{"compound": "rock-salt GeC", "system": "+3% biaxial strain in the (001) plane", "method": "PET-OMat-S (machine-learned potential)", "minimum optical phonon frequency ω_min at the Γ point (imaginary modes negative) [1/cm]": -197.1}